Within MS1, neutral boron at an interstitial site in monoclinic NbMo3As6 in Cm (supercell of 30 atoms) is found to have a density of states within about 0.4 eV of the Fermi level of 0.403 states/eV per atom. orthorhombic Ba2Pd3AgIn4 in C222 was studied in r2SCAN, where its density of states within about 0.4 eV of the Fermi level equals 0.556 states/eV per atom. A neutral yttrium vacancy defect in tetragonal Y2Ir4GaGe3 in P-4m2 (supercell of 30 atoms) was studied in r2SCAN+SOC, where its density of states within about 0.4 eV of the Fermi level equals 0.431 states/eV per atom. Within PBEsol, a tellurium dopant on a selenium site in tetragonal Pd3Se4 in I41/amd (1 in every 16 substituted) is found to have a density of states within about 0.4 eV of the Fermi level of 0.515 states/eV per atom. Neutral antisite magnesium on the strontium sublattice (8-fold site) in tetragonal Sr4Mg3Al in P4/mmm (supercell of 32 atoms) was studied in r2SCAN+SOC, where its density of states within about 0.4 eV of the Fermi level equals 0.753 states/eV per atom. rhombohedral La3Ir2 in R-3 was studied in PBEsol, where its density of states within about 0.4 eV of the Fermi level equals 0.786 states/eV per atom. Zr substituting for Sc in Mg9LaSc2 in C2/m (1 in 6) was studied in HSE06, where its density of states within about 0.4 eV of the Fermi level equals 0.682 states/eV per atom. tetragonal Ta3Mo3CN3 in P4mm was studied in PBEsol, where its density of states within about 0.4 eV of the Fermi level equals 0.412 states/eV per atom. Within r2SCAN, a neutral Cu vacancy (next to 11 Cu and 1 P) in Cu8P in I4/mmm (27-atom cell) is found to have a density of states within about 0.4 eV of the Fermi level of 0.316 states/eV per atom. Within r2SCAN+SOC, a niobium dopant on a tantalum site (site 1 of 2) in tetragonal HfTa3C4 in I4/mmm (1 in every 12 substituted) is found to have a density of states within about 0.4 eV of the Fermi level of 0.278 states/eV per atom. Within HSEsol, Sr2Ca2Si3GeN4 in Pm is found to have a density of states within about 0.4 eV of the Fermi level of 0.161 states/eV per atom. Within TASK, MnRuIr4 in P2/m is found to have a density of states within about 0.4 eV of the Fermi level of 0.776 states/eV per atom, a spin polarisation near the Fermi level of 21.30 % and a largest spin moment on one atom of 3.680 μB. La5Zn2Sn in I4/mcm was studied in AM05, where its density of states within about 0.4 eV of the Fermi level equals 1.273 states/eV per atom. Within HSE06, neutral hydrogen at an interstitial site in orthorhombic AuAg14Zn in Amm2 (supercell of 32 atoms) is found to have a density of states within about 0.4 eV of the Fermi level of 0.218 states/eV per atom. Neutral antisite titanium on the silicon sublattice (next to 5 Si, 1 Ti, 3 W and 1 Zr) in orthorhombic ZrTiW2Si8 in C222 (supercell of 24 atoms) was studied in OFR2, where its density of states within about 0.4 eV of the Fermi level equals 0.343 states/eV per atom. Within PBEsol, a vanadium dopant on a titanium site in hexagonal TiS in P-6m2 (1 in every 18 substituted) is found to have a density of states within about 0.4 eV of the Fermi level of 0.344 states/eV per atom.